Computed values

wurtzite AlN in P63mc, Mg on Al's site next to Ti on Al's site, charge +1, spin 1/2, about Cs symmetry, nucleus: N with 4 Al at 1.89 to 1.90 Å, 2.91 Å from the atom with the most spin
functional: r2SCAN on HSE06 geometries
remark: in a test radical the isotropic part was over 25% off the all-electron value
isotropic ¹⁴N hyperfine coupling a: 3.82 MHz
axial ¹⁴N hyperfine coupling b (A∥ = a + 2b): 3.59 MHz

gaseous HfCl2(NH3), name: amminedichlorohafnium
functional: G0W0@ωB97X-D3(BJ)//ωB97X-D3(BJ)
remark: not checked against measurements; spin-contaminated
binding energy of occupied level 7 (counted from the highest, with levels of like energy grouped): 18.5 eV
binding energy of occupied level 8 (counted from the highest, with levels of like energy grouped): 24.0 eV
binding energy of occupied level 9 (counted from the highest, with levels of like energy grouped): 29.5 eV

the gas-phase ligand exchange TiH2Br2 + AlH3 → TiH3Br + AlH2Br
functional: collision-limit rate theory on ωB97M-V//ωB97X-D3(BJ)
remark: not checked against measurements; no saddle was found, and the real rate may be far lower; the pair may lose H2 instead; one step's saddle wasn't found in DFT; the pair may be trapped as a complex
log10 of an upper bound on the rate constant in cm³ molecule⁻¹ s⁻¹ (100 °C, high-pressure limit): -14.4
log10 of an upper bound on the rate constant in cm³ molecule⁻¹ s⁻¹ (200 °C, high-pressure limit): -13.2
log10 of an upper bound on the rate constant in cm³ molecule⁻¹ s⁻¹ (300 °C, high-pressure limit): -12.4
log10 of an upper bound on the rate constant in cm³ molecule⁻¹ s⁻¹ (400 °C, high-pressure limit): -11.8

rutile GeO2 in P42/mnm, Ru on Ge's site, charge +1, spin 3/2, about D2h symmetry, nucleus: O with 3 Ge at 1.88 to 1.91 Å, 3.92 Å from the atom with the most spin, mean of 8 alike
functional: r2SCAN on HSE06 geometries
quadrupole coupling eQVzz/h of ¹⁷O: 7.81 MHz
net spin on the atom (in its Voronoi cell): 0.005 electrons